DFT results

Crystal & Space group & System & Method & Remark & Result & experiment \\
\hline
ScCuBaS3 & Cmcm & vacancy-mediated Cu self-diffusion, ion charge: 1, path: the easiest & r2SCAN on a learned potential's paths & - & E_m 2.05 eV & - \\
AlN & - & diffusion of interstitial P, singly negative & r2SCAN & - & barrier to long-range migration in three dimensions 1.42 eV & - \\
4H-SiC & - & diffusion of interstitial W, net charge 0 & HSE06 & this method missed its lab check & migration barrier in the (0 0 1) plane 3.18 eV & - \\
hexagonal La2O3 & - & diffusion of interstitial B, triply positive & r2SCAN & The lowest form's or the saddle's largest moves, in the smaller cell and then in HSE06, add up to over 0.8 Å, so HSE06's value is less sure; At the lowest form, HSE06 distorts the whole of the smaller supercell about twice as far as r2SCAN does & migration barrier in the (0 0 1) plane 1.19 eV; upper bound for the barrier height of long-range 3-D migration 2.77 eV & - \\
θ-Al2O3 & - & diffusion of interstitial H, singly positive & CCSD(T) embedded in RPA+ & this method missed its lab check & ΔE_m ([0 1 0] direction) 0.37 eV & - \\
Pt & - & vacancy-assisted diffusion of substitutional Ag on Pt sites & r2SCAN & - & barrier to long-range migration in three dimensions 1.10 eV; max. E_TS over solute jumps 0.69 eV; activation energy of the diffusion coefficient 1.76 eV; energy of vacancy formation 0.58 eV; vacancy–solute binding energy (positive values indicate attraction) -0.07 eV & Pt (Fm-3m): activation energy of diffusion 2.68 eV (for Ag, at 0.67-0.92 of melting point) \\
MgO & - & diffusion of interstitial Cl, singly negative & CCSD(T) embedded in RPA+ & this method missed its lab check & E_mig for diffusion in three dimensions 0.98 eV & - \\
zincblende BN & - & diffusion of interstitial Fe, net charge 0, unpaired electrons: 2 & RPA+ on r2SCAN's orbitals & this method missed its lab check & E_mig for diffusion in three dimensions 0.99 eV & - \\
ordered In0.875Ga0.125P & F-43m & diffusion of interstitial In, ion charge: 3, path: the easiest & r2SCAN+rVV10 on a learned potential's paths & - & E_m 0.93 eV & - \\
ZnSe & F-43m & P migration by the interstitial mechanism, zinc-blende, charge -1 & r2SCAN & - & barrier to long-range migration in three dimensions 0.78 eV & - \\
AlAs & - & vacancy-assisted diffusion of substitutional Se on As sites, doubly positive & HSE06 & The guest and the vacancy have formal charges of one sign, so they may repel, and be kept together only by the definition & barrier to long-range migration in three dimensions 2.39 eV; max. E_TS over solute jumps 2.03 eV & - \\
Ir & - & vacancy-assisted diffusion of substitutional Al on Ir sites & r2SCAN & - & barrier to long-range migration in three dimensions 2.38 eV; max. E_TS over solute jumps 0.68 eV; activation energy of the diffusion coefficient 4.03 eV; energy of vacancy formation 1.58 eV; vacancy–solute binding energy (positive values indicate attraction) -0.07 eV & - \\
TiN & - & diffusion of interstitial O & r2SCAN & - & barrier to long-range migration in three dimensions 1.32 eV & - \\
bixbyite In2O3 & - & diffusion of interstitial Ca, doubly positive & r2SCAN & this method missed its lab check & E_mig for diffusion in three dimensions 1.43 eV & - \\
anatase TiO2 & - & diffusion of interstitial H, singly positive & CCSD(T) embedded in RPA+ & this method missed its lab check & migration barrier in the (0 0 1) plane 0.53 eV & - \\
CdZnSe2 & P-4m2 & Zn migration by the vacancy mechanism, charge: 2, path: the easiest & HSE06 on a learned potential's paths & - & E_m 1.33 eV & - \\